{"formula": "Au3Ga5Na2", "sg": "Cmc2_1, no. 36", "case": "neutral missing Na atom (v_Na)", "xc": "DFT (r2SCAN)", "ΔM_tot per vacancy [μB]": 0.00}
{"formula": "X2-scandium oxyorthosilicate", "case": "neutral missing Sc atom (v_Sc)", "xc": "DFT (r2SCAN)", "ΔM_tot per vacancy [μB]": 1}
{"formula": "AuBi2La", "sg": "P4/nmm, no. 129", "case": "neutral missing La atom (v_La)", "xc": "r2SCAN+rVV10", "ΔM_tot per vacancy [μB]": 0.00}
{"formula": "Cd2HgSe3", "sg": "Cc, no. 9", "case": "neutral missing Se atom (v_Se)", "xc": "r2SCAN+rVV10", "ΔM_tot per vacancy [μB]": 0.00}